Calculated properties

Task: estimate the HSE12s result for the (010) CdZn₃S₃Te surface (Cm) (film thickness 9.9 Å).
Answer: electron affinity 3.4 eV

Task: estimate the HSE06 result for a Ni_{Cu} center in CuPSe (Pnma) (1 out of 8).
Answer: substitution energy 0.4 eV

Task: estimate the WC result for Ti₆CoNi₂Pd₃ (Cmmm).
Answer: density of states within about 0.4 eV of the Fermi level 1.231 states/eV per atom

Task: estimate the PBEsol result for SrMg₄AgZn₂ (R-3m).
Answer: lattice constant a 4.645 Å and lattice constant c 28.76 Å

Task: estimate the v2-sregTM result for SrAgAl2Si (Imm2).
Answer: density of states within about 0.2 eV of the Fermi level 0.225 states/eV per atom

Q: What does vdW-DF-cx give for CoCuAl (P2₁/m)?
A: The net magnetic moment is 0.4 μB per atom.

Task: estimate the LDA result for the (110) Ti₂Fe surface (I4/mmm) (film thickness 6.3 Å).
Answer: theoretical band gap 0.0 eV

Task: estimate the AM05 result for the (001) Ti₂NbIn surface (Cmcm) (film thickness 7.1 Å) (remark: doubtful: it includes the strain energy of another functional's geometry).
Answer: surface energy 2.1 J/m²

Task: estimate the PBEsol result for Cd₄Zn₂Se₅Te (Cm).
Answer: theoretical band gap 0.6 eV

Q: What does HSE03 give for the (001) ZrP₂O₇ surface (Pnnm) (film thickness 5.4 Å)?
A: The ionization potential is 9.6 eV.

Task: estimate the PBEsol result for Cd₂Hg₂Zn₄SeS₇ (Pm).
Answer: volume 22 Å³ per atom

Q: What does vdW-DF2 give for Hf₃Ir₃Co₃Al₂In (Imm2)?
A: The net magnetic moment is 0.2 μB per atom.